First-principles data

Crystal & Space group & Case & Theory & Remark & Formation energy from the elements [eV atom⁻¹] \\
\hline
MnIrCl6 & No. 5 & sheet, 1 layer & r²SCAN+rVV10 & - & -1.02 \\
Nb3Si5C8 & No. 156 & - & PET-MAD-S 1.6 (machine-learned potential) & - & -0.07 \\
YNi3AlTl & No. 74 & - & LAK & doubtful: it includes the strain energy of another functional's geometry & -0.13 \\
MnRu5 & P2/m & - & PET-OMat-S (machine-learned potential) & - & 0.10 \\
BaMg2Bi2 & No. 139 & - & GGA-PBEsol & - & -0.64 \\
TaNb3As2P2 & C2 & - & SCAN & doubtful: it includes the strain energy of another functional's geometry & -0.85 \\
AgAs2 & No. 14 & - & HSE & doubtful: it includes the strain energy of another functional's geometry & -0.01 \\
InPS2Se2 & No. 5 & - & DFT-LDA & doubtful: it includes the strain energy of another functional's geometry & -0.35 \\